Simulation summary

m-HfO2, Sc_{Hf}-H_{i} associate, charge -1, spin 1/2, about C1 symmetry, nucleus: Hf with 7 O at 2.04 to 2.26 Å, 5.79 Å from the atom with the most spin
functional: DD-PBE0 on HSE06 geometries
remark: this charge is never the stable one
N↑ − N↓ in the atom's Voronoi cell: 0.011 electrons

InP, In_{P} center, charge -1, spin 1/2, about Cs symmetry, nucleus: In with 3 P at 2.58 Å and 1 In at 2.63 Å, 2.63 Å from the atom with the most spin
functional: HSE06 hybrid DFT
N↑ − N↓ in the atom's Voronoi cell: 0.004 electrons
integrated s spin density inside the atomic PAW sphere: -0.005 electrons
l = 1 component of the spin population in the atom's PAW sphere: -0.003 electrons
Nd↑ − Nd↓ in the atom's PAW sphere: 0.005 electrons

zinc-blende SiGe (No. 216), vanadium at an interstitial site, an ordered alloy, charge +2, spin 3/2, about Td symmetry, nucleus: Si with 4 Ge at 2.39 to 2.40 Å, 4.62 Å from the atom with the most spin, mean of 12 alike
functional: PBEsol on HSE06 geometries
N↑ − N↓ in the atom's Voronoi cell: 0.001 electrons

HfZrO4 (No. 7), F_{O}-N_{O} associate, polar orthorhombic phase, Hf and Zr in alternate (001) planes, charge -1, spin 1/2, on the O site with 1 Hf and 2 Zr at a mean 2.11 Å and the O site with 2 Hf and 2 Zr at a mean 2.19 Å, about C1 symmetry, nucleus: Hf with 7 O at 2.05 to 2.26 Å, 3.24 Å from the atom with the most spin
functional: DD-PBE0 on HSE06 geometries
N↑ − N↓ in the atom's Voronoi cell: 0.077 electrons

HfSiO4 (I41/amd), F on O's site next to interstitial H, charge -1, spin 1/2, about C1 symmetry, nucleus: F with 1 Si at 1.98 Å, 1 H at 2.03 Å and 2 Hf at 2.25 to 2.26 Å, part of the defect, 2.26 Å from the atom with the most spin
functional: PBEsol on HSE06 geometries
remark: this charge is never the stable one
N↑ − N↓ in the atom's Voronoi cell: 0.029 electrons

corundum (Al2O3), Mg_{Al}-Zn_{Al} associate, charge 0, spin 1, about C1 symmetry, nucleus: O with 3 Al at 1.86 to 1.95 Å and 1 Zn at 2.07 Å, 2.55 Å from the atom with the most spin
functional: r2SCAN on HSE06 geometries
N↑ − N↓ in the atom's Voronoi cell: 0.171 electrons

4H-SiC (No. 186), Rh_{Si} center, 4H polytype, charge 0, spin 1/2, on the hexagonal site of Si, about Cs symmetry, nucleus: Rh with 4 C at 1.98 to 2.06 Å, part of the defect and with the most spin
functional: PBEsol on HSE06 geometries
N↑ − N↓ in the atom's Voronoi cell: 0.345 electrons

hexagonal La2O3, Hf_{La}-Zr_{La} associate, charge +1, spin 1/2, about Cs symmetry, nucleus: La with 7 O at 2.39 to 2.83 Å, 5.09 Å from the atom with the most spin
functional: PBEsol on HSE06 geometries
remark: this charge is never the stable one
N↑ − N↓ in the atom's Voronoi cell: 0.045 electrons

monoclinic Ga2O3, Be_{Ga}-In_{Ga} associate, charge +1, spin 1, on the Ga site with 4 O at a mean 1.84 Å and the Ga site with 6 O at a mean 2.00 Å, about C1 symmetry, nucleus: Ga with 4 O at 1.82 to 1.93 Å, 3.2 Å from the atom with the most spin
functional: r2SCAN on HSE06 geometries
N↑ − N↓ in the atom's Voronoi cell: -0.007 electrons

Si, Ge_{Si}-Se_{Si} associate, charge +1, spin 1/2, about C3v symmetry, nucleus: Si with 4 Si at 2.35 to 2.36 Å, 9.96 Å from the atom with the most spin, mean of 3 alike
functional: DD-PBE0 on HSE06 geometries
remark: probably depends on the cell's size
N↑ − N↓ in the atom's Voronoi cell: 0.005 electrons

GaAs, Ga_{As}-N_{As} associate, charge -1, spin 1/2, about C1 symmetry, nucleus: Ga with 1 N at 2.07 Å, 1 Ga at 2.43 Å and 2 As at 2.56 to 2.59 Å, 2.43 Å from the atom with the most spin
functional: HSE06 hybrid DFT
N↑ − N↓ in the atom's Voronoi cell: 0.031 electrons
integrated s spin density inside the atomic PAW sphere: 0.005 electrons
l = 1 component of the spin population in the atom's PAW sphere: 0.021 electrons
Nd↑ − Nd↓ in the atom's PAW sphere: 0.004 electrons

zinc-blende GaP (F-43m), O on P's site next to a vacancy of Ga, charge 0, spin 1, about C3v symmetry, nucleus: P with 4 Ga at 2.36 to 2.39 Å, 3.93 Å from the atom with the most spin, mean of 6 alike
functional: r2SCAN on HSE06 geometries
N↑ − N↓ in the atom's Voronoi cell: 0.041 electrons

diamond-cubic Ge (Fd-3m), Ga on Ge's site next to a vacancy of Ge, at the measured lattice, charge 0, spin 1/2, about Cs symmetry, nucleus: Ge with 4 Ge at 2.45 to 2.48 Å, 2.48 Å from the atom with the most spin, mean of 2 alike
functional: r2SCAN on HSE06 geometries
remark: sensitive to the k-mesh
N↑ − N↓ in the atom's Voronoi cell: 0.047 electrons

C (Fd-3m), Sn on C's site next to a vacancy of C, charge -1, spin 1/2, about C2h symmetry, nucleus: Sn with 6 C at 2.08 to 2.09 Å, part of the defect, 2.09 Å from the atom with the most spin
functional: PBEsol on HSE06 geometries
remark: not a gapped ground state in this method
N↑ − N↓ in the atom's Voronoi cell: 0.023 electrons

rutile TiO2, Ni_{Ti} center, charge +1, spin 1/2, about C1 symmetry, nucleus: Ti with 6 O at 1.82 to 2.24 Å, 2.24 Å from the atom with the most spin
functional: HSE06 hybrid DFT
remark: this charge is never the stable one; the ground state is unsure
N↑ − N↓ in the atom's Voronoi cell: -0.014 electrons
integrated s spin density inside the atomic PAW sphere: -0.001 electrons
l = 1 component of the spin population in the atom's PAW sphere: -0.002 electrons
Nd↑ − Nd↓ in the atom's PAW sphere: -0.013 electrons

rutile SnO2, Mn_{Sn} center, charge +1, spin 2, about C2v symmetry, nucleus: Mn with 6 O at 1.85 to 2.05 Å, part of the defect and with the most spin
functional: r2SCAN on HSE06 geometries
N↑ − N↓ in the atom's Voronoi cell: 2.823 electrons